When the dissociation of adsorbed HCHO into CH2* and O* on Ru(0001) bearing 1.3 2,4-dimethylpentadienyl per nm² (1.59 nm² cell, dmpd: 2,4-dimethylpentadienyl) is calculated with r2SCAN+rVV10//rev-vdW-DF2 (remark: not checked against measurements), the reaction energy (each species adsorbed separately) is -1.16 eV.
When an ordered monolayer of the silanetriol C6H7F9O3Si (O-H* + R-Si(OH)3 → O-Si(OH)2R* + H2O, R = 1H,1H,2H,2H-perfluorohexyl) on 4H-SiC(0001), with one OH on each top Si atom (3.05 molecules per nm², 1 per cell) is calculated with rev-vdW-DF2 (remark: this kind of calculation missed its lab check; on the hexagonally stacked one of this polytype's two terraces; such changes were mostly too negative; the silanes aren't cross-linked; the uncoated slab has two close forms, which differ in work function), the change in work function on coating (the step in the vacuum level, with no band bending) is 0.34 eV.